Simulation summary

HfO2 (space group Pca21), C on O's site next to Si on Hf's site, charge -1, spin 1/2, on the O site with 4 Hf at a mean 2.18 Å, about C1 symmetry, nucleus: O with 3 Hf at 2.03 to 2.10 Å, 2.48 Å from the atom with the most spin | hybrid DFT (HSE06) (remark: this charge is never the stable one; the electron may be partly the host's own) | principal component of A(¹⁷O) with the smallest absolute value: -32.2 MHz | intermediate-magnitude principal value of the ¹⁷O hyperfine tensor: -32.5 MHz | ¹⁷O A-tensor eigenvalue of largest magnitude: -62.8 MHz | A_iso^core(¹⁷O): 7.81 MHz
OH-terminated amorphous InGaZnO4 (6.9 OH nm⁻²), N atom (in C6H17HfN2O; bonded to 2 C and Hf, and to Ga of the surface) of the adsorbed product of the step O-Hf(NEtMe)3* + H2O → O-Hf(NEtMe)2(OH)* + HNEtMe (earlier: Hf(NEtMe)4 binds at O-H and loses NEtMe as HNEtMe), θ = 0.86 nm⁻² | r2SCAN ΔSCF on r2SCAN+rVV10 geometries (remark: not checked against measurements; one small patch, and a learned potential made the glass; the surface is metastable, as it has a lower form; the product may have lower forms) | XPS chemical shift of N 1s referenced to N bonded to 2 C and one Hf in TEMAHf vapor: 0.14 eV | initial-state component of the N 1s XPS chemical shift relative to nitrogen bonded to 2 C and Hf in gaseous tetrakis(ethylmethylamido)hafnium: 0.96 eV | final-state contribution to the N 1s core-level shift relative to N bonded to 2 C and Hf in gas-phase Hf(NEtMe)4: -0.82 eV
amorphous Ga-Zn oxide (Ga:Zn = 2:1), O atom (bonded to 2 Ga and 1 Zn; 2.95 Å from the defect) at an O vacancy (charge 0; the missing O was bonded to 3 Ga; nearest metals Ga at 1.6 Å, Ga at 1.7 Å, Zn at 3.4 Å, Zn at 3.4 Å and Ga at 3.5 Å) | DFT (r2SCAN) (remark: not checked against measurements; a learned potential made the glass; includes a lasting rearrangement of the glass; with the core hole its sign may differ) | initial-state ΔBE(O 1s) vs. the O mean in the defect-free film: -0.24 eV | defect-induced initial-state shift in the O 1s binding energy of the same atom: 0.03 eV
O2 Si1 (space group P42/mnm, #136), rutile structure, uniaxial tensile stress along [001] | DFT (r2SCAN) (remark: not checked against measurements; approximate; only a few wavevectors were tested) | critical true stress σc (phonon instability occurs first): 59.5 GPa | critical engineering tensile strain εc for the first lattice instability: 15.8 %
TiN (space group Fm-3m), Hf on Ti's site, rich limits set by the pure elements or spontaneous vacancies, ignoring other compounds | RPBE on r2SCAN geometries (remark: not checked against measurements) | defect formation energy of dissolved Hf, Ti-rich chemical potentials, bulk Hf reference: -0.64 eV | defect formation energy of dissolved Hf, N-rich chemical potentials, bulk Hf reference: -2.40 eV
β-Si3N4(0001) with 6.0 F and 6.0 NH per nm², etch step (*N)2(*NH)SiF + COF2(g) → (*N)2SiF2 + *NH(COF) (COF2 breaking the Si-N back bond (to *NH)), 1.50 nm² cell | transition-state theory on HSE06-D3(BJ)//r2SCAN+rVV10 with a ωB97M-V cluster correction (remark: r2SCAN+rVV10 missed its lab check on barriers) | log10 of the forward rate per vacant site (s⁻¹) from the gas at a reactant partial pressure of 1 Torr and 25 °C: -43.0 | log10 of the forward rate per vacant site (s⁻¹) from the gas at a reactant partial pressure of 1 Torr and 250 °C: -24.6 | log10 of the forward rate per vacant site (s⁻¹) from the gas at a reactant partial pressure of 1 Torr and 600 °C: -14.7 | log10 of the forward rate constant (s⁻¹) at 25 °C, starting from the adsorbed reactant: -36.5 | log10 of the forward rate constant (s⁻¹) at 250 °C, starting from the adsorbed reactant: -16.5 | log10 of the forward rate constant (s⁻¹) at 600 °C, starting from the adsorbed reactant: -5.9
a-In–Ga–Zn–O with cation ratio In:Ga:Zn = 1:2:1, Zn atom (neighbours O at 1.93, 1.93, 2.07, 2.09 and 2.26 Å; nearest metal Ga at 2.93 Å; 2.7 Å from the defect) at interstitial H (charge +1; as a hydroxyl; nearest metals In at 2.6 Å, Zn at 2.7 Å, In at 2.8 Å, Zn at 2.9 Å and In at 3.0 Å) | HSE06 ΔSCF on r2SCAN geometries (remark: not checked against measurements; a learned potential made the glass; without the cell's charged background, about 0.2 eV higher per unit of positive charge) | Zn 2p core-level binding energy shift relative to the Zn average in the defect-free film: -0.09 eV
amorphous Ga-Zn oxide (Ga:Zn = 5:1), Zn atom (bonded to 4 O; 3.89 Å from the defect) at an O vacancy holding one H (charge -1; as H on metal; the missing O was bonded to 2 Ga and 1 Zn; nearest metals Ga at 1.4 Å, Ga at 1.8 Å, Zn at 2.8 Å, Ga at 3.2 Å and Ga at 3.3 Å) | DFT (r2SCAN) (remark: not checked against measurements; a learned potential made the glass; metals trap two of the electrons; without the cell's charged background, about 0.2 eV higher per unit of positive charge; with the core hole its sign may differ) | initial-state ΔBE(Zn 1s) vs. the Zn mean in the defect-free film: 0.28 eV | defect-induced initial-state shift in the Zn 1s binding energy of the same atom: 0.18 eV